According to r2SCAN meta-GGA, B₀.₈Sc₀.₂O₁.₅ on a 4H-SiC substrate (remark: a learned potential made the glass) has a mass density of the insulator of 2.054 g/cm3 and an optical dielectric constant of the insulator of 2.388.